- reaction of HF with Si(OSiH3)2(OH)–OH (model compound for SiO2) that cleaves the Si–O linkage in aqueous solution, 3 additional explicit water molecules, 1 M etchant, associative pathway, not the lowest path found: LC-ωPBE-D3(BJ)/SMD//B3LYP-D4 (remark: this method missed its lab check) maximum Gibbs energy rise from the reactants or any minimum to a later transition state at 25 °C 66.2 kJ mol⁻¹
- rupture of the Si–N bond of SiF3-NHSiH3 (a model cluster for silicon nitride) by a water molecule with the aid of ethane-1,2-diamine in aqueous solution, 3 additional explicit water molecules, 1 M etchant, associative pathway, not the lowest path found: ωB97M-V/C-PCM//B3LYP-D4 (remark: this method missed its lab check; rough, as a constrained structure stands in for a saddle; ωB97M-V's Si-N barriers are far below those from measured etch rates) maximum Gibbs energy rise from the reactants or any minimum to a later transition state at 25 °C 63.1 kJ mol⁻¹
- splitting of the silicon model compound Si(OH)3-SiH2OH at the Si-Si bond by the F⁻ anion in water, 3 additional explicit H₂O, etchant at 1 mol L⁻¹, associative reaction path: r2SCAN-D4/SMD//B3LYP-D4 (remark: this method missed its lab check; a lower path may exist) maximum Gibbs energy rise from the reactants or any minimum to a later transition state at 25 °C 60.1 kJ mol⁻¹, log10(k_Eyring/s⁻¹) per bond at 25 °C with 1 mol/L etchant 2.3
- aqueous-phase Ge–H bond breaking by the OH⁻ ion in Ge(GeH3)2(OH)-H (a molecular model of germanium), 3 additional explicit water molecules, 1 M etchant, associative pathway, not the lowest path found: ωB97M-V/SMD//B3LYP-D4 (remark: this method missed its lab check; ωB97M-V's barriers for Ge and SiGe are far above those from measured etch rates) maximum Gibbs energy rise from the reactants or any minimum to a later transition state at 25 °C 106.7 kJ mol⁻¹